{"compound": "4H-SiC", "system": "complex of the carbon vacancy and fluorine substituting for carbon, 4H polytype, charge 0, spin 1/2, on the quasi-cubic site of C and the quasi-cubic site of C, about C1 symmetry, nucleus: C with 4 Si at 1.86 to 1.89 Å, 1.86 Å from the atom with the most spin", "method": "DD-PBE0 on HSE06 geometries", "isotropic ¹³C hyperfine coupling constant [MHz]": 3.22, "dipolar ¹³C hyperfine coupling constant T (A∥ = a_iso + 2T) [MHz]": 3.19, "integrated spin magnetization in the atom's Voronoi volume [electrons]": 0.034}